Calculations on the reaction Al-O + NH3 → Al-NH2 + H-O of one molecule with one Al-O bond in Zr2Al2O7 in the amorphous state (at one 1.83 Å bond picked for a low transition state, with the attacked Al bonded to 5 O, and the leaving O to 2 Al and 1 Zr at angles of 111° and 127° to the bond, with the molecule beside it, before it reacts) with r2SCAN+rVV10 (remark: a learned potential made the glass) yield a partial charge of the attacked aluminum from Bader analysis of 2.51 e, an AIM charge on the departing oxygen atom of -1.52 e, a q_Bader(N of the molecule) of -1.41 e and a Bader effective charge of the H atom that undergoes transfer of 0.44 e.
With r2SCAN+rVV10, we obtain for the reaction Al-N + H2 → Al-H + H-N of one molecule with one Al-N bond in amorphous AlN (at one 1.97 Å bond picked as typical, with the attacked Al bonded to 4 N, and the leaving N to 4 Al at angles of 89°, 107° and 112° to the bond, before the molecule comes) (remark: a learned potential made the glass) a partial charge of the attacked aluminum from Bader analysis of 2.41 e and an AIM charge on the departing nitrogen atom of -2.39 e.
With r2SCAN+rVV10, we obtain for the reaction Al-O + NH3 → Al-NH2 + H-O of one molecule with one Al-O bond in Al2O3 in the amorphous state (at one 1.83 Å bond picked for a low transition state, with the attacked Al bonded to 5 O, and the leaving O to 3 Al at angles of 118° and 148° to the bond, before the molecule comes) (remark: a learned potential made the glass) a partial charge of the attacked aluminum from Bader analysis of 2.51 e and an AIM charge on the departing oxygen atom of -1.66 e.
With r2SCAN+rVV10, we obtain for the reaction Al-O + H2O → Al-OH + H-O of one molecule with one Al-O bond in HfAl2O5 in the amorphous state (at one 1.96 Å bond picked as typical, with the attacked Al bonded to 6 O, and the leaving O to 4 Al at angles of 92°, 102° and 166° to the bond, before the molecule comes) (remark: a learned potential made the glass) a partial charge of the attacked aluminum from Bader analysis of 2.52 e and an AIM charge on the departing oxygen atom of -1.67 e.